[HSE06 ΔSCF on r²SCAN geometries] InGaZnO4 quenched into the amorphous state at 270 K ps⁻¹, Ga atom (with a share of the trapped electrons; neighbours O at 1.82, 1.90 and 1.93 Å; nearest metal In at 2.72 Å; 1.63 Å from the defect) at an O vacancy (charge 0; the missing O was bonded to 2 In and 1 Ga; nearest metals Ga at 1.6 Å, In at 1.7 Å, In at 2.5 Å, In at 3.5 Å and In at 3.5 Å) (remark: not checked against measurements; a learned potential made the glass): Ga 2p binding energy relative to the average for gallium in the defect-free film = -0.46 eV